DFT results

HSE06 on r2SCAN geometries predicts that wurtzite CdS (P63mc) with I on 2.78% of the S sites (5.5×10²⁰ cm⁻³) (periodic array of neutral dopants, at the undoped r2SCAN+rVV10 lattice, no spin-orbit coupling) (remark: this method missed its lab check) has a rise of the absorption edge (undoped host with as many electrons in rigid bands) of 1.106 eV, an optical effective mass (undoped host with as many electrons in rigid bands) of 0.358 m_e and a unscreened plasma energy (undoped host with as many electrons in rigid bands) of 1.46 eV. HSE06 gives Al on Ge's site next to Ga on Ge's site in diamond-cubic Ge in Fd-3m (net spin 1 μB at charge -1 and 0 μB at charge -2) (remark: the pair isn't bound at some charges) a mass-weighted displacement ΔQ between the charge states (-1/-2) of 1.99 amu^½ Å and a largest displacement of an atom between the charge states (-1/-2) of 0.11 Å. r²SCAN gives an iron substitutional on nitrogen in ditungsten nitride (W₂N) in I4₁/amd a Bader charge of Fe of -0.77 e, a magnetic moment of Fe of 0 μB, a relaxation volume of 11.1 Å³ and a shortest Fe-W distance of 2.15 Å. RPBE on rescaled r2SCAN geometries predicts that a free-standing 2.88 nm thick (001) film of Al3Hf in I4/mmm (D022 structure, 13 atomic layers, both faces Al-terminated, 300 K, current along [110]) (remark: not checked against measurements) has a ballistic conductance per width (Fermi level shifted by -0.2 eV) of 14.5 G₀/nm, a ballistic conductance per width (Fermi level shifted by -0.1 eV) of 14.9 G₀/nm, a ballistic conductance per width (Fermi level shifted by +0.1 eV) of 14.4 G₀/nm and a ballistic conductance per width (Fermi level shifted by +0.2 eV) of 14.6 G₀/nm.